Simulation summary

GGA-PBE run on ZrAgKS3 (Cmcm) finished: ΔE_f = -1.1 eV/atom
GGA-PBEsol run on antiperovskite SnSr3O (Pm-3m) finished: ΔE_f = -1.6 eV/atom
SevenNet-0 (machine-learned potential) run on InAuO2 (P4mm) (remark: doubtful: it includes the strain energy of another functional's geometry) finished: ΔE_f = -0.4 eV/atom
PBE+U run on TaFePbO5 (C2/c) finished: ΔE_f = -2.4 eV/atom
SevenNet-l3i5+D3(BJ) (machine-learned potential) run on AlYSc2O6 (P-6m2) finished: ΔE_f = -3.3 eV/atom
GGA-PBE run on Al6CoRu3 (P3m1) (remark: doubtful: it includes the strain energy of another functional's geometry) finished: ΔE_f = -0.4 eV/atom
SevenNet-0 (machine-learned potential) run on Ba2SbF (P4/mmm) finished: ΔE_f = -2.1 eV/atom
PET-OMat-S (machine-learned potential) run on FeCoPdRh (Pmmm) finished: ΔE_f = 0.0 eV/atom
GGA-PBEsol run on SnPI (Cm) finished: ΔE_f = -0.1 eV/atom
GGA-PBE run on Pd2CoTi3Ge3 (Amm2) finished: ΔE_f = -0.6 eV/atom
GGA-PBE run on ordered Ba0.5Sr0.5Fe2Se3 (Amm2), FM finished: ΔE_f = -0.8 eV/atom
r2SCAN meta-GGA run on IrCu5MoW (Amm2) finished: ΔE_f = 0.2 eV/atom
SevenNet-0 (machine-learned potential) run on NbHfCl6 (Fm-3m) finished: ΔE_f = -1.3 eV/atom
r2SCAN meta-GGA run on InSc2Y3N6 (Cm) finished: ΔE_f = -1.7 eV/atom
rev-vdW-DF2 run on ordered Sn0.5Ge0.5S, two-dimensional crystal finished: ΔE_f = -0.4 eV/atom
PBE+U run on MnTlSrO4 (P212121) finished: ΔE_f = -2.0 eV/atom
GGA-PBEsol run on TiNbRu4NiAl3 (Amm2) finished: ΔE_f = -0.6 eV/atom
PET-OMat-S (machine-learned potential) run on ordered In0.25Ga0.25Al0.5N (P-42m) finished: ΔE_f = -0.8 eV/atom
vdW-DF2 run on Pt10HfCa (P6/mmm) (remark: doubtful: it includes the strain energy of another functional's geometry) finished: ΔE_f = -0.3 eV/atom
MACE-MPA-0 (machine-learned potential) run on HfMnCu2S4 (I-42m) (remark: not the ground state) finished: ΔE_f = -0.8 eV/atom
PW91 run on CuGe4Se2Te3 (Cm) (remark: doubtful: it includes the strain energy of another functional's geometry) finished: ΔE_f = -0.1 eV/atom
SevenNet-l3i5 (machine-learned potential) run on PtCu6Al (R-3m) finished: ΔE_f = -0.1 eV/atom
r2SCAN meta-GGA run on ordered Zr0.5Hf0.5N (R-3m) (remark: doubtful: it includes the strain energy of another functional's geometry) finished: ΔE_f = -2.0 eV/atom
SevenNet-l3i5 (machine-learned potential) run on NbZrSrLiO6 (F-43m) finished: ΔE_f = -2.8 eV/atom
GGA-PBE run on InLiO (C2/m) finished: ΔE_f = -1.1 eV/atom
GGA-PBEsol run on Cr4NiMgO8 (F-43m) finished: ΔE_f = -1.9 eV/atom
rev-vdW-DF2 run on ordered WSe1.5Te0.5 (P-3m1) finished: ΔE_f = -0.4 eV/atom
PET-OMat-S (machine-learned potential) run on Ni5CoMn4 (P4/mmm) (remark: doubtful: it relaxed to a cell whose proportions differ from the given one's by over 8%) finished: ΔE_f = 0.0 eV/atom
GGA-PBEsol run on Ba4CaO5 (I4/mmm) (remark: doubtful: it includes the strain energy of another functional's geometry) finished: ΔE_f = -2.6 eV/atom
PBE+U run on NiInSrO4 (Pnma) finished: ΔE_f = -1.8 eV/atom
WC run on W3Al (Pm-3n) finished: ΔE_f = -0.1 eV/atom
MACE-MPA-0 (machine-learned potential) run on ordered Sn0.25Ge0.25Si0.5O2 (C2) finished: ΔE_f = -2.3 eV/atom